First-principles data

compound; case; method; remark; result
α-cristobalite SiO2(101) with 4.9 single silanols per nm²; band of the O-H stretch of hydrogen-bonded OH bonded to Si (one mode per cell) at the reacting site before the step Hf-O-H* + SiH3(NiPr2) → Hf-O-SiH3* + HNiPr2 (earlier: HfCl4 binds at O-H and loses Cl as HCl, then H2O replaces the grafted group's Cl with OH, releasing HCl (three times)), 1.6 nm² cell; r2SCAN+rVV10; -; "bond length averaged over the stretching bonds 0.982 Å; Cartesian interatomic force constant along the bond 39.9 eV/Å²; hydrogen-bonding distance r(H···O) 1.77 Å"
Si(110) surface with all other sites capped by H; band of the Si-H stretch of SiH bonded to three Si (one mode per cell) at the reacting site after the step Si2H5* → SiH* + SiH4(g) (at two bonded surface atoms (Si-Si2H5 and Si-H)), 1.3 nm² surface cell; rev-vdW-DF2; the product may have lower forms; bond length averaged over the stretching bonds 1.500 Å